Compound	Symmetry	Functional	Result	measured
S₂N₂	P2₁/c	HSE06+D3	calculated min. direct gap 4.14 eV; density 2.32 g cm⁻³; ΔE vs. competing phases 761 meV per atom	density 2.24 g/cm³ (monoclinic, 291 K)
La₅P₃Te	C2/m	HSE06	V/N 30.3 Å^3/atom	-